DFT results

Q: What does HSE06@PBE give for HgMg3S2Se2 (P3m1) (-1% biaxial strain in the (11-20) plane)?
A: The calculated band gap is 2.09 eV.